First-principles data

When Ir3BSb (P-1) is calculated with r2SCAN+rVV10, the volume is 15.5 Å³/atom. When Zr5GaBi (P-6, hexagonal) is calculated with r²SCAN, the volume is 22.4 Å³/atom.